When the reaction Mo(CO)6 → MoC6O6(NH2)* (in which the surface's Si-N bond parts, with what it took from the surface in brackets) on amorphous Si3N4 film surface with NH2 and NH site densities of 4.3 and 4.3 nm⁻², respectively (lateral cell area 1.16 nm², under 10 Pa of gas) is calculated with transition-state theory on rev-vdW-DF2//r²SCAN+rVV10 (remark: this method missed its lab check on sticking probabilities; its edge-sharing tetrahedra may be unusually reactive; one patch of a glass that a learned potential made; the slab has a lower form; with estimated vibrations), the base-10 logarithm of the unimolecular rate constant from the adsorbed state in s⁻¹ at 250 °C is -1.2.

When the reaction [C5H9O2]* + HfCl4 → Cl* + [C5H9O2]HfCl3 at a full inhibitor layer of pivalic acid (bound by tBuCOOH + OH* → C5H9O2* + H2O; 2.8 per nm²) on amorphous SiO2 with 4.1 OH per 100 Å² of surface (lateral cell area 1.45 nm², under 10 Pa of gas) is calculated with transition-state theory on optB88-vdW//r²SCAN+rVV10 (remark: not checked against measurements; a higher saddle may lie on the way; one patch of a glass that a learned potential made; the slab has a lower form; with estimated vibrations), the base-10 logarithm of the unimolecular rate constant from the adsorbed state in s⁻¹ at 250 °C is 2.1.

We ran transition-state theory on HSE06-D3(BJ)//r²SCAN+rVV10 on the reaction O-H* + HfCp2Cl2 → O-Hf(C5H5)Cl2* + CpH (HfCp2Cl2 = dichlorobis(cyclopentadienyl)hafnium) at a full inhibitor layer of aniline (bound by aniline + OH* → C6H6N* + H2O; 4.2 per nm²), less one molecule per cell, on amorphous HfO2 with 6.7 OH per 100 Å² of surface (lateral cell area 1.19 nm², under 10 Pa of gas) (remark: not checked against measurements; from a constrained structure, not a true saddle; one patch of a glass that a learned potential made; with estimated vibrations) and found that its base-10 logarithm of the unimolecular rate constant from the adsorbed state in s⁻¹ at 250 °C is -13.0.

When the reaction Hf(NMe2)4 → Hf(NMe2)3* + NMe2* (Hf(NMe2)4 = tetrakis(dimethylamido)hafnium) at a full inhibitor layer of HCOOH (bound by HCOOH → CHO2* + ½ H2; 7.4 per nm²), less one molecule per cell, on bare W(110) surface (lateral cell area 1.48 nm², under 10 Pa of gas) is calculated with transition-state theory on optB88-vdW//r²SCAN+rVV10 (remark: not checked against measurements; the inhibitors move aside, over an unknown barrier; with estimated vibrations), the base-10 logarithm of the unimolecular rate constant from the adsorbed state in s⁻¹ at 250 °C is -8.1.

We ran transition-state theory on optB88-vdW//r²SCAN+rVV10 on the reaction InMe3 → InMe2* + Me* (InMe3 = trimethylindium) on amorphous Al2O3 with 7.2 OH per 100 Å² of surface (lateral cell area 1.11 nm², under 10 Pa of gas) (remark: r2SCAN+rVV10 missed its lab check on sticking probabilities; includes a surface proton's move; one patch of a glass that a learned potential made; the slab has a lower form; with estimated vibrations) and found that its base-10 logarithm of the unimolecular rate constant from the adsorbed state in s⁻¹ at 250 °C is 8.8.

We ran transition-state theory on rev-vdW-DF2//r²SCAN+rVV10 on the reaction BuSH → SBu* + H* (by S-H scission, on the surface's metal atoms; BuSH = butanethiol) on Cu(100), with half a layer of Cl in fourfold hollows (c(2×2)) (1.01 nm² cell, gas at 10 Pa) (remark: this method missed its lab check on sticking probabilities; other bonds change too; with estimated vibrations) and found that its base-10 logarithm of the unimolecular rate constant from the adsorbed state in s⁻¹ at 250 °C is -3.3.

We ran transition-state theory on optB88-vdW//r²SCAN+rVV10 on the reaction [C6H17N2Si]* + Ru(dmbd)(CO)3 → [C6H17N2Si]Ru(dmbd)(CO)2* + CO (Ru(dmbd)(CO)3 = tricarbonyl(2,3-dimethylbutadiene)ruthenium) at a full inhibitor layer of bis(dimethylamino)dimethylsilane (bound by SiMe2(NMe2)2 → SiC6H17N2* + ½ H2; 1.9 per nm²) on bare Ru(0001) surface (lateral cell area 1.57 nm², under 10 Pa of gas) (remark: not checked against measurements; an unconfirmed saddle; with estimated vibrations) and found that its base-10 logarithm of the unimolecular rate constant from the adsorbed state in s⁻¹ at 250 °C is -2.9.

When the reaction [C5H7O2]* + Hf(NMe2)4 → NMe2* + [C5H7O2]Hf(NMe2)3* (Hf(NMe2)4 = tetrakis(dimethylamido)hafnium) at a full inhibitor layer of acetylacetone (enol) (bound by Hacac → C5H7O2* + ½ H2; 3.3 per nm²) on bare Mo(110) surface (lateral cell area 1.54 nm², under 10 Pa of gas) is calculated with transition-state theory on rev-vdW-DF2//r²SCAN+rVV10 (remark: not checked against measurements; a higher saddle may lie on the way; an unconfirmed saddle; with estimated vibrations), the base-10 logarithm of the unimolecular rate constant from the adsorbed state in s⁻¹ at 250 °C is -19.2.

We ran transition-state theory on rev-vdW-DF2//r²SCAN+rVV10 on the reaction O-H* + MoO2(acac)2 → O-MoO(OH)(acac)2* (MoO2(acac)2 = bis(acetylacetonato)dioxomolybdenum) on amorphous Ta2O5 with 4.7 OH per 100 Å² of surface (lateral cell area 1.27 nm², under 10 Pa of gas) (remark: this method missed its lab check on sticking probabilities; one patch of a glass that a learned potential made; the slab has a lower form; with estimated vibrations) and found that its base-10 logarithm of the unimolecular rate constant from the adsorbed state in s⁻¹ at 250 °C is 4.3.

We ran transition-state theory on ωB97M-V//r²SCAN+rVV10 on the reaction Hf(OtBu)4 → Hf(OtBu)3* + OtBu* (Hf(OtBu)4 = tetrakis(tert-butoxo)hafnium) on hydroxylated (-111) surface of monoclinic ZrO2, with 4.5 bridging OH groups per nm² (lateral cell area 1.33 nm², under 10 Pa of gas) (remark: r2SCAN+rVV10 missed its lab check on sticking probabilities; a lower path may exist; crowded by its periodic images; includes a rearrangement of the surface; the saddle may be that of another motion; with estimated vibrations) and found that its base-10 logarithm of the unimolecular rate constant from the adsorbed state in s⁻¹ at 250 °C is 3.5.